{"compound": "Al4PAs3", "space_group": "Amm2", "method": "GW (G0W0@PBE)", "computed band gap [eV]": 1.91}
{"compound": "hafnium niobium titanium oxide HfNbTi2O8", "space_group": "Pmmm", "system": "at 4 GPa", "method": "TPSS", "density of states within about 0.4 eV of the Fermi level [states/eV per atom]": 0.382}
{"compound": "Au3Cu3Sn2", "space_group": "Amm2", "system": "+4.5% shear strain between [010] and [100]", "method": "DFT (PBEsol)", "density of states within about 0.2 eV of the Fermi level [states/eV per atom]": 0.275, "energy relative to the unstrained cell [meV/atom]": 3.661, "shear stress [GPa]": 1.414}
{"compound": "Mo-Ru compound MoRu", "space_group": "P4/mmm", "method": "DFT (r2SCAN)", "remark": "without LO-TO splitting", "top optical phonon [cm-1]": 212}
{"compound": "GeSiTa", "space_group": "I4mm", "system": "+2% uniaxial strain along [110]", "method": "DFT (PBE)", "volume [Å³/atom]": 15.9}
{"compound": "TaAl3 (tantalum trialuminide)", "space_group": "Cmmm", "method": "EAM (force field)", "remark": "doubtful: it relaxed to a cell whose proportions differ from the given one's by over 8%", "lowest optical phonon at the zone centre (negative if imaginary) [cm⁻¹]": -56.02}
{"compound": "BaCdAsF", "space_group": "P4/nmm", "method": "DFT (PBE)", "hole mass (harmonic mean over directions) [m_e]": 0.372}
{"compound": "ordered CoHg0.5Cd0.5", "space_group": "Fm-3m", "method": "MACE-MPA-0 (machine-learned potential)", "remark": "not the ground state", "lowest optical phonon at the zone centre (negative if imaginary) [cm⁻¹]": 105.8}
{"compound": "molybdenum niobium sulfide Mo3NbS8", "space_group": "P-6m2", "method": "PBE+D3(BJ)", "energy of formation [eV/atom]": -1.05}
{"compound": "CuPt-ordered Ga0.5Al0.5As", "system": "+3% uniaxial strain along [1-100], other dimensions held", "method": "PET-OMat-S (machine-learned potential)", "remark": "without LO-TO splitting", "top optical phonon [cm-1]": 341}
{"compound": "ordered Sn1.5Si0.5C", "space_group": "P3m1", "system": "at 4 GPa", "method": "rVV10", "volume [Å³/atom]": 18.5}
{"compound": "calcium palladium arsenide CaPd2As2", "space_group": "I4/mmm", "method": "PET-OMat-S (machine-learned potential)", "energy of formation [eV/atom]": -0.73}
{"compound": "CuPt-ordered GaP0.5As0.5", "space_group": "R3m", "method": "DFT (PBE)", "volume [Å³/atom]": 22.2}
{"compound": "TaZr2C3", "space_group": "I4/mmm", "method": "DFT (PBEsol)", "energy of formation [eV/atom]": -0.86}
{"compound": "Nb3WO8", "space_group": "P2/m", "method": "PW91", "density of states within about 0.4 eV of the Fermi level [states/eV per atom]": 0.441}
{"compound": "AlAsGaSb", "space_group": "R3m", "method": "PBE+D3", "volume [Å³/atom]": 26.6}
{"compound": "Si2GeSn", "space_group": "P3m1", "method": "SevenNet-l3i5 (machine-learned potential)", "energy of formation [eV/atom]": 0.10}
{"compound": "Cu2GeTe3 (copper germanium telluride)", "space_group": "Cc", "method": "DFT (PBEsol)", "volume [Å³/atom]": 26.2}
{"compound": "HfN4Si2", "space_group": "Pm", "method": "DFT (PBE)", "mean distance from the Hf site to its 4 nearest neighbours [Å]": 2.012}
{"compound": "palladium nickel silicide PdNiSi", "space_group": "F-43m", "method": "SCAN", "density of states within about 0.2 eV of the Fermi level [states/eV per atom]": 0.578, "mean Fermi velocity [10⁵ m/s]": 7.067}
{"compound": "zirconium platinum sulfide ZrPtS4", "space_group": "P2/m", "system": "-1.5% uniaxial strain along [010]", "method": "DFT-LDA", "mean electron mass [m_e]": 0.42}
{"compound": "Sn5SiGe6", "space_group": "P3m1", "system": "-2% biaxial strain in the (11-20) plane", "method": "DFT (PBEsol)", "volume [Å³/atom]": 26.6}
{"compound": "ordered Sn1.5Ge2.5C", "space_group": "Imm2", "system": "+1.5% biaxial strain in the (001) plane", "method": "DFT (PBE)", "lattice constant a [Å]": 3.963, "lattice constant b [Å]": 3.973, "lattice constant c [Å]": 28.29, "density [g/cm³]": 5.542, "mean distance to the nearest neighbour [Å]": 2.364, "shortest distance from Ge to its first shell of neighbours [Å]": 2.212}
{"compound": "CHfN5Zr5", "space_group": "P3m1", "method": "AM05", "density of states within about 0.4 eV of the Fermi level [states/eV per atom]": 0.292}
{"compound": "W-Mo compound WMo2", "space_group": "Fmmm", "system": "+1% uniaxial strain along [010]", "method": "DFT (PBE)", "density of states within about 0.2 eV of the Fermi level [states/eV per atom]": 0.581, "energy relative to the unstrained cell [meV/atom]": 1.420, "uniaxial stress, positive in tension [GPa]": 2.984}
{"compound": "strontium yttrium gallium oxide SrYGaO4", "space_group": "I4mm", "method": "MACE-MPA-0+D3(BJ) (machine-learned potential)", "energy of formation [eV/atom]": -2.93}
{"compound": "C4Hf3Mo3Si2", "space_group": "P-3m1", "method": "SevenNet-l3i5 (machine-learned potential)", "shear modulus (Hill average) [GPa]": 90.02, "Young's modulus (Hill average) [GPa]": 236.3, "elastic constant C11 [GPa]": 321.6, "elastic constant C12 [GPa]": 158.8, "elastic constant C13 [GPa]": 165.4, "elastic constant C33 [GPa]": 274.1}
{"compound": "BaSe2SnTe", "system": "2D form", "method": "PET-OMat-S (machine-learned potential)", "remark": "doubtful: it includes the strain energy of another functional's geometry", "energy of formation [eV/atom]": -0.59}
{"compound": "Sr-In-Al compound SrIn2Al2", "space_group": "Imm2", "method": "DFT-LDA", "energy of formation [eV/atom]": -0.29}
{"compound": "molybdenum tantalum sulfide MoTaS4", "space_group": "P-6m2", "system": "at 1 GPa", "method": "r2SCAN+rVV10", "density of states within about 0.2 eV of the Fermi level [states/eV per atom]": 0.374}
{"compound": "AgBrClCu", "space_group": "P3m1", "method": "PET-OMat-S (machine-learned potential)", "energy of formation [eV/atom]": -0.48}
{"compound": "Ni-Fe compound Ni3Fe", "space_group": "I4/mmm", "method": "DFT (PBEsol)", "density [g/cm³]": 9.099, "mean distance to the nearest neighbour [Å]": 2.463, "lattice constant a [Å]": 3.483, "lattice constant c [Å]": 6.976, "shortest distance from Ni to another atom [Å]": 2.463}